DFT results

Task: estimate the r2SCAN result for Sr5Si2N6 in C2/c.
Answer: rigidity modulus 42 GPa and modulus of elasticity 108 GPa

Q: What does r2SCAN+rVV10 give for K2Ca3I8 in C2/m?
A: The density ρ is 3.49 g/cm³, the E_hull (compound itself excluded from the hull) is 29 meV per atom and the cohesive energy per atom is 3.31 eV/atom.